hybrid DFT (HSE06) run on h-BN, Mg-for-B substitution next to a N-site vacancy, at the measured lattice, charge +1, spin 1/2, about Cs symmetry, nucleus: N with 3 B at 1.44 Å, 2.44 Å from the atom with the most spin, mean of 2 alike finished: ¹⁴N Fermi contact hyperfine constant = 4.91 MHz, axial part b of the ¹⁴N hyperfine interaction (A∥ = a_iso + 2b) = 1.62 MHz, quadrupolar coupling constant C_Q for nitrogen-14 = 0.21 MHz, quadrupolar asymmetry parameter η_Q = 0.62, spin-up minus spin-down electron count in the atom's Voronoi cell = 0.026 electrons, s-projected spin magnetization within the atom's PAW sphere = 0.002 electrons
r2SCAN on HSE06 geometries run on wurtzite GaN in P63mc, Ca on Ga's site next to F on N's site, charge 0, spin 1/2, about C1 symmetry, nucleus: N with 4 Ga at 1.95 to 1.96 Å, 1.96 Å from the atom with the most spin (remark: this charge is never the stable one; in a test radical the isotropic part was over 25% off the all-electron value) finished: ¹⁴N Fermi contact hyperfine constant = 20.8 MHz, axial part b of the ¹⁴N hyperfine interaction (A∥ = a_iso + 2b) = 2.27 MHz
DD-PBE0 on HSE06 geometries run on 2H-AlN, Sc-for-Al substitution next to an Al-site vacancy, charge -1, spin 1, about Cs symmetry, nucleus: N with 2 Al at 1.79 Å and 1 Sc at 1.96 Å, 3.29 Å from the atom with the most spin finished: ¹⁴N Fermi contact hyperfine constant = 5.42 MHz, axial part b of the ¹⁴N hyperfine interaction (A∥ = a_iso + 2b) = 2.97 MHz, quadrupolar coupling constant C_Q for nitrogen-14 = -1.51 MHz, spin-up minus spin-down electron count in the atom's Voronoi cell = 0.127 electrons